| Compound | Space group | System | Theory | Remark | Result |
|---|---|---|---|---|---|
| CrMo3Ru2 | R-3m | -1.2% biaxial strain in the (11-20) plane | HSE | - | lowest optical phonon frequency at Γ (imaginary shown as negative) 68.93 cm⁻¹ |
| ZnInAlSeTe3 | #1 | - | r²SCAN | doubtful | CBM effective mass 0.42 m₀ |
| In2AlGaTeSe3 | #8 | - | MS0 | - | hole conductivity effective mass (directional harmonic mean) 0.600 m₀ |
| RbLi5O6 | #44 | - | HSE | - | mean atomic volume 11.5 A^3/atom |
| Rb2CdF2Br2 | #139 | at the lattice parameters of Rb2CdF2Cl2 | SevenNet-0 (machine-learned potential) | - | lowest optical phonon frequency at Γ (imaginary shown as negative) 40.23 cm⁻¹ |
| Cs2Ag2TiS4 | #21 | - | LDA | - | lowest optical phonon frequency at Γ (imaginary shown as negative) 32.26 cm⁻¹ |
| K4BeBi2 | #166 | - | r2SCAN+SOC | - | hole conductivity effective mass (directional harmonic mean) 1.250 m₀ |
| HfAu2Cu | P4/mmm | on the lattice of TaAu2Cu | HSE | doubtful | average electron speed at the Fermi level 7.729 10⁵ m/s |